First-principles data

| Compound | Case | Theory | Remark | Defect formation energy at the boundary minus that of the same defect in bulk MoSi₂ [eV] |
|---|---|---|---|---|
| diffusion of the interstitial C along the coincidence interface of tetragonal MoSi2(110) with N-terminated wurtzite AlN(000-1) | matched at 4:9 surface cells, rotated by 0.1°, AlN strained by -2.8% and -3.1% | PBEsol | the same calculation in r2SCAN missed its lab check; an idealized interface | -3.34 |